{"formula": "the reaction Al(C2H5)3* → Al(C2H5)2* + C2H5* on Al-terminated Al3Ta(110)", "xc": "r2SCAN+rVV10//rev-vdW-DF2", "remark": "this method puts whole depositions too far uphill", "surface reaction energy ΔE, each adsorbate in its own cell [eV]": 0.28}
{"formula": "a-SiO2 with a surface OH coverage of 4.1 per nm²", "case": "reaction OH* + CF3COOH → O2CCF3* + H2O, 1.45 nm² of surface per supercell", "xc": "HSE06-D3(BJ)//r2SCAN+rVV10", "remark": "not checked against measurements; one patch of a glass that a learned potential made; the slab has a lower form", "ΔEr for forming the adsorbed products from the non-interacting reactants [eV]": -0.52, "net reaction energy with reactants and products at infinite separation [eV]": 0.11, "ΔEr for non-interacting reactants going to non-interacting products, with the surface annealed [eV]": -0.09, "energy required to desorb the gaseous product [eV]": 0.63}
{"formula": "Pt(111) at a terrace loading of 8.4 F/nm²", "case": "etch step *PtF4 + *F → PtF5(g) (the Pt is an adatom, and takes F from the terrace), periodic surface cell, 1.07 nm² in area", "xc": "r2SCAN+rVV10", "remark": "not checked against measurements; its electronic state is in doubt; the open-shell product is less sure", "energy change of reaction through to fully separated products [eV]": 3.46, "ΔE_des of the gaseous product [eV]": 3.15}
{"formula": "Mo(110) (clean surface)", "case": "reaction Ru(tmm)(CO)3 → Ru(tmm)(CO)2* + CO* (Ru(tmm)(CO)3 = tricarbonyl(trimethylenemethane)ruthenium) at a full inhibitor layer of acetylacetone (enol) (bound by Hacac → C5H7O2* + ½ H2; 3.3 per nm²), 1.54 nm² of surface per supercell", "xc": "rev-vdW-DF2//r2SCAN+rVV10", "remark": "not checked against measurements", "ΔEr for forming the adsorbed products from the non-interacting reactants [eV]": 0.55}
{"formula": "the reaction SiN* → N* + Si* on Al/Sc-terminated Al3Sc(111)", "xc": "r2SCAN+rVV10//rev-vdW-DF2", "remark": "not checked against measurements", "surface reaction energy ΔE, each adsorbate in its own cell [eV]": -0.32}
{"formula": "otherwise H-covered Si(001)-2×1", "case": "reaction SiH3* → SiH* + H2(g) (elimination from an adsorbed fragment; the group's H leaves with one of its own H atoms) at the two atoms of one dimer (Si-SiH3 and Si-H), 2.36 nm² cell", "xc": "rev-vdW-DF2//r2SCAN+rVV10", "remark": "not checked against measurements", "net reaction energy to the desorbed, separated products [eV]": 1.89, "ΔE_rxn (adsorbed products, before desorption) [eV]": 1.84, "energy of desorption of the gaseous product [eV]": 0.05}
{"formula": "conversion of adsorbed CH2C(C)CC(CH)CH2 and adsorbed oxygen into adsorbed CH2C(C)CC(CH)CH and adsorbed OH on Ru(10-15)", "xc": "RPBE//rev-vdW-DF2", "remark": "not checked against measurements", "surface reaction energy ΔE, each adsorbate in its own cell [eV]": 0.83}
{"formula": "amorphous Si3N4 film surface with NH2 and NH site densities of 4.3 and 4.3 nm⁻², respectively", "case": "reaction B2H6 → B2H6* (in which its B-H bond parts), 1.16 nm² of surface per supercell", "xc": "ωB97M-V//r2SCAN+rVV10 with a CCSD(T) cluster correction", "remark": "not checked against measurements; its edge-sharing tetrahedra may be unusually reactive; one patch of a glass that a learned potential made; other bonds change too; the slab has a lower form", "ΔEr for forming the adsorbed products from the non-interacting reactants [eV]": -0.97}
{"formula": "the reaction hfac* → CHC(CF3)O* + CF3CO* on Ir(211)", "case": "hfac: hexafluoroacetylacetonate", "xc": "RPBE//rev-vdW-DF2", "remark": "not checked against measurements", "surface reaction energy ΔE, each adsorbate in its own cell [eV]": -0.75}
{"formula": "a-Al2O3 with a surface OH coverage of 7.2 per nm²", "case": "reaction Mo(CO)6 → Mo(CO)5* + CO at a full inhibitor layer of bis(dimethylamino)dimethylsilane (bound by SiMe2(NMe2)2 + H* → SiC4H12N* + C2H7N; 1.8 per nm²), less one molecule per cell,, 1.11 nm² of surface per supercell", "xc": "r2SCAN+rVV10", "remark": "not checked against measurements; one patch of a glass that a learned potential made; the slab has a lower form", "ΔEr for forming the adsorbed products from the non-interacting reactants [eV]": -0.41, "net reaction energy with reactants and products at infinite separation [eV]": -0.17}
{"formula": "organosilicate glass (SiCOH) with CH3/Si = 1 (Si22C22O33H66 model)", "case": "reaction Si-CH3 + HF → Si-F + CH4 of one molecule with one Si-CH3 bond, lowest value found among bonds of this type", "xc": "rev-vdW-DF2 on r2SCAN+rVV10 geometries", "remark": "the same calculation in r2SCAN+rVV10 missed its lab check on reaction energies; the glass is a bond-switching model", "reaction energy E_rxn (w.r.t. the isolated molecule and bare glass, by-product outgassed, negative if downhill) [eV]": -1.60}
{"formula": "amorphous Ta2O5 with 4.7 OH per nm²", "case": "reaction O-H* + Hf(NMe2)4 → O-Hf(NMe2)3* + HNMe2 (Hf(NMe2)4 = tetrakis(dimethylamido)hafnium) at a full inhibitor layer of ethanol (bound by EtOH + OH* → C2H5O* + H2O; 4.7 per nm²), less one molecule per cell,, 1.27 nm² cell", "xc": "optB88-vdW//r2SCAN+rVV10", "remark": "not checked against measurements; one patch of a glass that a learned potential made; the slab has a lower form", "ΔEr for forming the adsorbed products from the non-interacting reactants [eV]": -2.23, "net reaction energy with reactants and products at infinite separation [eV]": -1.94}